DFT results

Task: estimate the LAK + Landauer transport result for Ag at the Σ9 (114)[1$\bar{1}$0] symmetric tilt grain boundary in bcc Mo (substituting for Mo, 4.75 solute atoms per nm²) (remark: the same calculation in r2SCAN missed its lab check on pure metals' clean boundaries; may not be converged).
Answer: solute-induced increase in specific grain boundary resistance 0.228 fΩ m², specific resistance 1.19 fΩ m², ⟨R⟩, average electron reflection probability 58.5 % and G/A (Landauer) 0.4926 ×10¹⁵ S/m²

Task: estimate the r2SCAN result for N on O's site in amorphous InGaZnO4 of low density (5.24 g/cm³) (at an O site originally bonded to Ga at 1.87 Å, In at 2.11 Å, In at 2.15 Å, Fermi level at the conduction band minimum, against ½N2 and ½O2) (remark: a learned potential made the glass; not checked against measurements, and a related check on crystals missed; a single hole may be bound too weakly; one site in one model).
Answer: formation energy at charge 0 4.58 eV

Task: estimate the binary-encounter-Bethe (BEB) theory on Hartree-Fock orbitals with an ωB97M-V threshold result for gaseous Ga(O2CH) (name: (formato)gallium) (remark: not checked against measurements).
Answer: σ$_{max}$ (total electron-impact ionization) 7.36 Å² and electron energy at which the ionization cross section peaks 90 eV

Task: estimate the LAK on r2SCAN geometries result for an O atom (bonded to 1 In, 1 Ga and 2 Zn at 1.88 to 2.23 Å) in amorphous In-Ga-Zn-O (In:Ga:Zn = 2:1:1) (defect-free, quenched sample 5) (remark: such values missed their lab check; a learned potential made the glass; the sign means little, as η is near 1).
Answer: C_Q(¹⁷O) 1.19 MHz